Calculated properties

Task: estimate the r²SCAN+rVV10 result for the reaction [C6H6N]* + TiBr4 → Br* + [C6H6N]TiBr3 at a full inhibitor layer of aniline (bound by aniline → C6H6N* + ½ H2; 4.5 per nm²) on bare TiN(100) surface (lateral cell area: 1.78 nm²).
Answer: TS bond length of the reacting Ti–N pair 3.42 Å, shorter of the two Br-Ti distances involved in the reaction at the transition state 2.48 Å and max of the two reacting Br-Ti distances at the TS 3.15 Å